Q: What does r²SCAN give for Ca3Rh4Ge4 (space group I-43m)?
A: The avg. Bader vol. (Ca) is 14.5 Å^3, the avg. Bader vol. (Rh) is 21.8 Å^3 and the avg. Bader vol. (Ge) is 21.4 Å^3.